Simulation summary

## ordered Mg1.5Zn0.5GeO3 (No. 6)
rVV10 results
lowest zone-center optical phonon frequency (negative if imaginary): -202.0 cm⁻¹

## Ba2Ge4Ni2SbSn (No. 38)
DFT (PBEsol) results
average DOS within approximately ±0.2 eV of the Fermi level: 0.355 states/eV per atom

## CsCaP (P-62m)
DFT (r2SCAN) results
remark: doubtful: the gap is so narrow that the bands may be crossed or inverted
calculated band gap: 0.02 eV

## AgCdO4P (No. 82)
WC results
atomic volume: 15.7 Å³/atom

## ordered Zr0.5Hf0.5Ru (No. 225)
PBEsol+SOC results
average DOS within approximately ±0.2 eV of the Fermi level: 0.240 states/eV per atom
avg. Fermi velocity v_F: 4.264 10⁵ m/s

## In2Ga2As3P (R3m)
PET-OMat-S (machine-learned potential) results
atomic volume: 26.4 Å³/atom

## AlNbO4 (F-43m), on the lattice of GaNbO4
BLYP results
remark: without LO-TO splitting
highest-frequency Γ mode without LO–TO splitting: 900 cm⁻¹

## Ba2S3Sr (No. 164)
DFT-LDA results
m_e*: 0.41 m0

## Ba2CrNbS6 (No. 225)
LAK results
remark: not the ground state
magnetic moment per atom: 0.30 μB/atom

## TaMn (Pm-3m)
PET-OMat-S (machine-learned potential) results
remark: without LO-TO splitting
highest-frequency Γ mode without LO–TO splitting: 216 cm⁻¹

## ordered MgS0.8Se0.2 (No. 139)
DFT-LDA results
m_h* (harmonic average over directions): 0.457 m0

## Y2Au2Te (P-6m2)
r2SCAN+SOC results
average DOS within approximately ±0.2 eV of the Fermi level: 0.833 states/eV per atom